First-principles data

Formula & Space group & System & Functional & Gadolinium Bader net charge at a total defect charge of 0 [e] \\
\hline
monoclinic ScAl7N8 & Cm & substitutional Gd on the Sc site, ordered phase of the alloy & r2SCAN & 1.84 \\